Computed values

Formula	System	Theory	Remark	Result
amorphous Ga-Zn oxide (Ga:Zn = 1:1)	Ga atom (neighbours O at 1.82, 1.83 and 1.92 Å; nearest metal Ga at 3.11 Å; 1.88 Å from the defect) with the most spin in its sphere at an O vacancy (charge +1; the missing O was bonded to 2 Ga and 1 Zn; nearest metals Ga at 1.9 Å, Ga at 1.9 Å, Ga at 3.5 Å, Ga at 3.6 Å and Zn at 3.6 Å)	HSE06 on r²SCAN geometries	a learned potential made the glass; the structure isn't a minimum in HSE06; this form is never the stable one in HSE06	local s spin magnetization inside the PAW sphere 0.083 electrons; p-orbital spin population in the atom's PAW sphere 0.099 electrons; d component of the site-projected spin magnetisation (PAW sphere) 0.010 electrons
low-density a-InGaZnO4 model with ρ = 5.53 g·cm⁻³	O atom (neighbours Ga at 1.85 Å (which has 4 O), Ga at 1.89 Å (3 O), Zn at 2.01 Å (4 O); 2.94 Å from the defect) at an O vacancy (charge +1; the missing O was bonded to 1 In and 2 Ga; nearest metals Ga at 1.7 Å, In at 1.8 Å, Ga at 2.5 Å, Zn at 3.4 Å and In at 3.4 Å)	HSE06 on r²SCAN geometries	a learned potential made the glass; this form is never the stable one in HSE06	local s spin magnetization inside the PAW sphere 0.010 electrons; p-orbital spin population in the atom's PAW sphere 0.059 electrons
amorphous In-Ga-Zn oxide (In:Ga:Zn = 2:1:3)	O atom (neighbours Zn at 1.92 Å (which has 4 O), Zn at 1.93 Å (4 O), Zn at 1.94 Å (3 O), Zn at 2.11 Å (5 O); 5.51 Å from the defect) at an O vacancy (charge +1; the missing O was bonded to 3 In and 1 Zn; nearest metals In at 2.3 Å, In at 2.4 Å, Zn at 2.5 Å, In at 2.8 Å and Ga at 3.0 Å)	HSE06 on r²SCAN geometries	a learned potential made the glass; this form is never the stable one in HSE06	local s spin magnetization inside the PAW sphere 0.004 electrons; p-orbital spin population in the atom's PAW sphere 0.050 electrons
amorphous In-Zn-O with In:Zn = 1:5	Zn atom (neighbours O at 1.92, 1.92 and 2.04 Å; nearest metal Zn at 2.69 Å; 1.98 Å from the defect) at an O vacancy (charge +1; the missing O was bonded to 1 In and 3 Zn; nearest metals Zn at 2.0 Å, In at 2.0 Å, Zn at 2.3 Å, Zn at 2.4 Å and Zn at 3.6 Å)	LAK on r²SCAN geometries	a learned potential made the glass; this form is never the stable one in HSE06	local s spin magnetization inside the PAW sphere 0.019 electrons; p-orbital spin population in the atom's PAW sphere 0.035 electrons; d component of the site-projected spin magnetisation (PAW sphere) 0.012 electrons
amorphous Ga-Zn-O with Ga:Zn = 5:1	Ga atom (neighbours O at 1.87, 1.88, 1.98, 1.99 and 2.01 Å; nearest metal Ga at 2.71 Å; 4.67 Å from the defect) at an O vacancy holding one H (charge 0; as H on metal; the missing O was bonded to 3 Ga and 1 Zn; nearest metals Ga at 1.6 Å, Ga at 1.9 Å, Ga at 2.3 Å, Zn at 2.7 Å and Ga at 3.4 Å)	LAK on r²SCAN geometries	a learned potential made the glass; this form is never the stable one in HSE06	local s spin magnetization inside the PAW sphere 0.001 electrons; p-orbital spin population in the atom's PAW sphere 0.001 electrons; d component of the site-projected spin magnetisation (PAW sphere) 0.000 electrons
a-InGaZnO (In:Ga:Zn = 5:1:6)	In atom (neighbours O at 2.05, 2.05 and 2.14 Å; nearest metal Zn at 3.34 Å; 1.96 Å from the defect) with the most spin in its sphere at an O vacancy holding one H (charge 0; as H on metal; the missing O was bonded to 2 In and 2 Zn; nearest metals In at 2.0 Å, Zn at 2.0 Å, In at 2.2 Å, Zn at 2.7 Å and Ga at 3.6 Å)	HSE06 on r²SCAN geometries	a learned potential made the glass; this form is never the stable one in HSE06	local s spin magnetization inside the PAW sphere 0.172 electrons; p-orbital spin population in the atom's PAW sphere 0.115 electrons; d component of the site-projected spin magnetisation (PAW sphere) 0.000 electrons
a-InGaZnO (In:Ga:Zn = 1:2:1)	In atom (neighbours O at 2.11, 2.12, 2.16, 2.16 and 2.21 Å; nearest metal Zn at 3.12 Å; 3.65 Å from the defect) at an O vacancy holding one H (charge 0; as H on metal; the missing O was bonded to 3 In and 1 Ga; nearest metals Ga at 2.2 Å, In at 2.4 Å, In at 2.5 Å, In at 2.6 Å and Zn at 3.1 Å)	HSE06 on r²SCAN geometries	a learned potential made the glass; it may ionize in a larger cell; this form is never the stable one in HSE06	local s spin magnetization inside the PAW sphere 0.002 electrons; p-orbital spin population in the atom's PAW sphere 0.000 electrons; d component of the site-projected spin magnetisation (PAW sphere) 0.000 electrons
amorphous In-Ga-O with In:Ga = 1:1	In atom (neighbours O at 2.02, 2.15, 2.18, 2.18, 2.24 and 2.25 Å; nearest metal In at 3.13 Å; 5.2 Å from the defect) at an O vacancy holding one H (charge 0; as H on metal; the missing O was bonded to 3 Ga; nearest metals Ga at 1.8 Å, In at 2.0 Å, Ga at 2.7 Å, Ga at 3.3 Å and Ga at 3.4 Å)	HSE06 on r²SCAN geometries	a learned potential made the glass; this form is never the stable one in HSE06	local s spin magnetization inside the PAW sphere 0.002 electrons; p-orbital spin population in the atom's PAW sphere 0.002 electrons; d component of the site-projected spin magnetisation (PAW sphere) 0.001 electrons